Calculated properties

1. orthorhombic Nb₃Mn₂Al₃ [Immm, no. 71]: r2SCAN average Bader volume of Nb 18.1 Å3, average Bader volume of Mn 15.0 Å3, average Bader volume of Al 14.3 Å3
2. cubic BaAuGe [P2₁3, no. 198]: r2SCAN imaginary part of the dielectric constant due to interband transitions at 0.5 eV 51, imaginary part of the dielectric constant due to interband transitions at 0.75 eV 47, imaginary part of the dielectric constant due to interband transitions at 1 eV 11, imaginary part of the dielectric constant due to interband transitions at 1.25 eV 13, imaginary part of the dielectric constant due to interband transitions at 1.5 eV 18, imaginary part of the dielectric constant due to interband transitions at 2 eV 14
3. orthorhombic ordered Hf₀.₅Zr₀.₅O₂ [Cmmm, no. 65]: GW (G₀W₀@r²SCAN) calculated energy gap 5.84 eV
4. Pd3As2 [Ibam]: r2SCAN optical dielectric constant (real part, 633 nm) -4.6, absorptive part ε2 of the complex permittivity for 633 nm light 22
5. orthorhombic Y₃Sc₂Al₃ [Immm, no. 71]: r2SCAN CIE L* 80, a* value -2, b* value 2, C* 3
6. orthorhombic NaCN₂H [Pbcm, no. 57]: r2SCAN incompressibility 31 GPa
7. orthorhombic BaSr₂Al₄ [Immm, no. 71]: r2SCAN unscreened plasma energy of the conduction electrons 2.49 eV, lowest unscreened intraband plasma energy over electric-field directions 2.06 eV, lowest-energy plasmon 10.12 eV, quasi-static Q_LSPR (−ε1/ε2) at 633 nm 0.20, αs (opaque sample) 51 %, light transmittance τv of a 10 nm layer 41 %
8. tetragonal LaAcCuO₄ [I4mm, no. 107]: r²SCAN+U maximum spin moment within an atomic sphere 0.60 μB
9. tetragonal BiOTeSe₂ [P4/nmm, no. 129]: r2SCAN average Bader volume of Bi 19.8 Å3, average Bader volume of O 12.7 Å3, average Bader volume of Te 25.4 Å3, average Bader volume of Se 28.7 Å3
10. monoclinic Mg₃IrZn₂ [P2/m, no. 10]: r2SCAN iridium 5d occupation number per atom 8.7, EF-referenced center of mass of the occupied Ir 5d partial DOS -2.31 eV, zinc 3d occupation number per atom 10, EF-referenced center of mass of the occupied Zn 3d partial DOS -7.67 eV
11. tetragonal MgAgIn [I4mm, no. 107]: r2SCAN calculated energy gap 0.00 eV
12. ZrNiAl5 [P4/mmm]: r2SCAN ΔHf -0.51 eV atom⁻¹